DFT results

MgZnO2:Si (Pmc2₁, No. 26) with Si substituting for 3.12% of the Mg (6.6×10²⁰ cm⁻³), atomically ordered alloy, neutral dopants on a regular lattice, r2SCAN cell of the dopant-free crystal, SOC off; r2SCAN (remark: not checked against measurements); shift on doping of the lowest level into which the valence band edge splits: -0.050 eV; spectral weight of the lowest level into which the valence band edge splits: 26 %; shift on doping of the second-lowest level into which the valence band edge splits: 0.039 eV; spectral weight of the second-lowest level into which the valence band edge splits: 57 %
Mo(NH3)I4* decomposition to Mo(NH3)I3* + I* over Mo/N-terminated β-Mo2N(001); harmonic transition-state theory on optB88-vdW//rev-vdW-DF2 (remark: the same calculation in rev-vdW-DF2 missed its lab check on barriers; close to its periodic image, so may depend on the cell's size; no saddle, as the path falls straight to the products; a reactant or product has no intact minimum; further bonds break past the saddle); log10 of the backward rate constant in s⁻¹ (300 °C, per site at unit coverages): 11.9
zircon (ZrSiO4), substitutional Al impurity at the Si site (AlSi), total magnetic moment 1 μB for q = 0 and 0 μB for q = -1; HISS (remark: the same atoms are lower as another defect; from an extrapolated curve; such barriers missed their lab check, and real ones can be far lower); classical capture barrier from the configuration-coordinate curves (hole capture at charge -1): 0.01 eV; Marcus capture barrier (hole capture at charge -1): 0.01 eV
HZO (HfZrO4) (Pc, monoclinic), substitutional Sr impurity at the Hf site (SrHf), polar orthorhombic phase, Hf and Zr in alternate (001) planes, charge -1, spin 1/2, about C1 symmetry, nucleus: O with 1 O at 2.08 Å, 2 Zr at 2.19 to 2.35 Å and 2 Hf at 2.20 to 2.25 Å, 2.08 Å from the atom with the most spin; r2SCAN on HSE06 geometries (remark: this charge is never the stable one); quadrupole coupling eQVzz/h of ¹⁷O: -5.32 MHz; net spin on the atom (in its Voronoi cell): 0.353 electrons